First-principles data

Mg2 Si1 [Fm-3m] by r2SCAN's bands fitted to HSE06's (with spin-orbit coupling) → electronic band gap used (HSE06 hybrid functional, spin-orbit effects included) 0.55 eV
Be1 Cu2 Sn1 Te4 [I-4] by r2SCAN's bands fitted to HSE06's (with spin-orbit coupling) → electronic band gap used (HSE06 hybrid functional, spin-orbit effects included) 0.70 eV
In1 S6 Sc3 [R3] by r2SCAN's bands fitted to HSE06's (with spin-orbit coupling) → electronic band gap used (HSE06 hybrid functional, spin-orbit effects included) 2.39 eV
As1 Ge1 P1 Zn1 [I212121] by r2SCAN's bands fitted to HSE06's (with spin-orbit coupling) → electronic band gap used (HSE06 hybrid functional, spin-orbit effects included) 1.59 eV
chalcopyrite MgSiAs2 [I-42d] by r2SCAN's bands fitted to HSE06's (with spin-orbit coupling) → electronic band gap used (HSE06 hybrid functional, spin-orbit effects included) 1.78 eV
gamma-LiBO2 by r2SCAN's bands fitted to HSE06's (with spin-orbit coupling) → electronic band gap used (HSE06 hybrid functional, spin-orbit effects included) 9.21 eV
LiGaSi [F-43m] by r2SCAN's bands fitted to HSE06's (with spin-orbit coupling) → electronic band gap used (HSE06 hybrid functional, spin-orbit effects included) 0.50 eV
O4 Sb2 Zn1 [P42/mbc] by r2SCAN's bands fitted to HSE06's (with spin-orbit coupling) → electronic band gap used (HSE06 hybrid functional, spin-orbit effects included) 3.68 eV
Be1 Cd1 P4 Si2 [I-4] by r2SCAN's bands fitted to HSE06's (with spin-orbit coupling) → electronic band gap used (HSE06 hybrid functional, spin-orbit effects included) 2.03 eV
Mg3 Se2 Te1 [Cmc21], temperature: 600, bands: hse06, carriers: holes, doping: 19 by r2SCAN's bands fitted to HSE06's (with spin-orbit coupling) → electronic band gap used (HSE06 hybrid functional, spin-orbit effects included) 3.25 eV
Ag2 Mg1 Se4 Si1 [I-42m] by r2SCAN's bands fitted to HSE06's (with spin-orbit coupling) → electronic band gap used (HSE06 hybrid functional, spin-orbit effects included) 1.77 eV
ordered Mg0.75Zn0.25S [P-43m] by r2SCAN's bands fitted to HSE06's (with spin-orbit coupling) → electronic band gap used (HSE06 hybrid functional, spin-orbit effects included) 4.09 eV